First-principles data

anisotropic Eliashberg theory in r2SCAN gives RhBe6 (P-6m2) a superconducting temperature by anisotropic Eliashberg theory in r2SCAN of 0.3 K.
anisotropic Eliashberg theory in r2SCAN predicts that La3Mg2Ag3Cd (Amm2) has a superconducting temperature by anisotropic Eliashberg theory in r2SCAN of 2.4 K.
anisotropic Eliashberg theory in r2SCAN predicts that L12 LiAu3 has a superconducting temperature by anisotropic Eliashberg theory in r2SCAN of 0.0 K.
anisotropic Eliashberg theory in r2SCAN predicts that KCu4Se3 (P4/mmm) has a superconducting temperature by anisotropic Eliashberg theory in r2SCAN of 0.0 K.